We ran r2SCAN+SOC on tetragonal Fr2CsScF6 in No. 87 (remark: doubtful: the cell and its end members may not have kept one structure) and found that its mixing enthalpy with respect to I4/m Fr3ScF6 and I4/m Cs3ScF6 is -7.904 meV per atom.

We ran PET-MAD-S 1.6 (machine-learned potential) on FrCs2ScF6 in I4/m (remark: doubtful: the cell and its end members may not have kept one structure) and found that its mixing enthalpy with respect to I4/m Fr3ScF6 and I4/m Cs3ScF6 is 12.52 meV per atom.